1. the aqueous conversion of [NiF4(H2O)2]⁻ (octahedral, doublet) to [NiF4(H2O)]⁻ (square pyramidal, doublet), balanced by liquid water: r2SCAN-D4/SMD//B3LYP-D4 with no outer waters (remark: not checked against measurements) change in standard Gibbs free energy at 25 °C 17.2 kJ mol⁻¹
2. aqueous conversion of [WO3(C3H4O3)]²⁻ (trigonal bipyramidal, singlet, ligand bound by 1 alcohol O and 1 carboxyl O) to [WO2(C3H4O3)(OH)2]²⁻ (octahedral, singlet, ligand bound by 1 alcohol O and 1 carboxyl O), balanced by liquid water; ligand, in any protonation state: L-lactate: ωB97M-V/SMD//B3LYP-D4 with 12 explicit outer waters and a learned potential's vibrations (remark: not checked against measurements; unsure by about 10 kJ/mol) change in standard Gibbs free energy at 25 °C 10.0 kJ mol⁻¹